First-principles data

| Compound | Space group | Case | Functional | Remark | Greatest distance moved by any host atom [Å] |
|---|---|---|---|---|---|
| YCs3F6 | P-1, #2 | neutral krypton in an interstitial position, supercell of 30 atoms | HSE06 hybrid DFT | - | 1.081 |
| RuAgKF6 | P312, #149 | neutral hydrogen in an interstitial position, supercell of 27 atoms | r2SCAN meta-GGA | - | 0.581 |
| HgZn7S8 | Cm | neutral H interstitial, 32-atom cell | r2SCAN meta-GGA | - | 0.402 |
| AgHS | C2/m | neutral O interstitial, 24-atom cell | r2SCAN meta-GGA | - | 0.703 |
| GaIn7Sb8 | Pmm2, #25 | neutral hydrogen in an interstitial position, supercell of 32 atoms | r2SCAN meta-GGA | - | 0.526 |
| Al2GaInP4 | Pmm2, #25 | neutral interstitial aluminum, supercell of 64 atoms | r2SCAN meta-GGA | - | 2.534 |
| Zn7CdS6Se2 | P3m1, #156 | neutral lithium in an interstitial position, supercell of 48 atoms | r2SCAN meta-GGA | - | 0.191 |
| ZrRh8Sb2 | Immm | neutral Zr interstitial, 33-atom cell | r2SCAN meta-GGA | - | 0.141 |
| Ga9Zr2Y | P4/mmm, #123 | neutral carbon in an interstitial position, supercell of 24 atoms | r2SCAN meta-GGA | - | 0.153 |
| W3HfN2 | P4mm, #99 | neutral tungsten-site vacancy (site 2 of 3), supercell of 24 atoms | r2SCAN meta-GGA | - | 0.061 |
| Rb4IrO4 | C2/m | neutral O interstitial, 36-atom cell | r2SCAN meta-GGA | - | 0.721 |
| Al6PtSr | P4/mmm, #123 | neutral interstitial strontium, supercell of 32 atoms | r2SCAN meta-GGA | - | 0.262 |
| TiInNaF6 | P312, #149 | neutral fluorine-site vacancy, supercell of 27 atoms | r2SCAN meta-GGA | - | 0.681 |
| GaBP2 | Pmc21, #26 | neutral interstitial gallium, supercell of 32 atoms | r2SCAN meta-GGA | - | 1.191 |
| NiRu2Sc3 | P4/mmm, #123 | neutral scandium antisite on the ruthenium site, supercell of 24 atoms | r2SCAN meta-GGA | - | 0.123 |
| Y5S7 | C2/m, #12 | neutral interstitial sulfur, supercell of 36 atoms | r2SCAN meta-GGA | - | 2.858 |
| Zn7Ag2 | P-31m, #162 | neutral hydrogen in an interstitial position, supercell of 27 atoms | DFT (PBEsol) | - | 0.158 |
| Ba2Ga3Al | Fmmm | neutral Ba interstitial, 24-atom cell | r2SCAN meta-GGA | - | 1.572 |
| AlNbTiN | P-6m2, #187 | neutral niobium antisite on the aluminum site (next to 6 Al and 6 Nb), supercell of 32 atoms | r2SCAN meta-GGA | - | 0.060 |
| Sn2Te3 | R-3m, #166 | neutral boron in an interstitial position, supercell of 35 atoms | r²SCAN+rVV10 | - | 0.267 |
| Hf6C5 | R-3m | neutral Hf interstitial, 33-atom cell | r2SCAN meta-GGA | - | 0.458 |
| Ga3In4As4Sb3 | Cm, #8 | neutral interstitial arsenic, supercell of 42 atoms | r2SCAN meta-GGA | doubtful: the cell, or its vacuum, may be too small for this result | 2.170 |
| Pt6Ir2GeSi7 | Pm, #6 | neutral interstitial platinum, supercell of 32 atoms | r2SCAN meta-GGA | - | 0.442 |
| LaBSiO5 | P31, #144 | neutral interstitial silicon, supercell of 24 atoms | r2SCAN meta-GGA | - | 1.497 |